Computed values

Calculations on Ir3NiSi2 in P-4m2, No. 115 with HSE yield a calculated band gap of 0.00 eV.